Computed values

a-InGaZnO4, O atom (bonded to 2 Ga and 2 Zn; 3.87 Å from the defect) at an O vacancy (charge 0; the missing O was bonded to 2 Ga and 1 Zn; nearest metals Ga at 1.6 Å, Zn at 1.6 Å, Ga at 1.7 Å, Zn at 3.1 Å and In at 3.3 Å) / LAK on r²SCAN geometries (remark: such values missed their lab check; a learned potential made the glass) / quadrupole coupling C_Q of ¹⁷O -1.51 MHz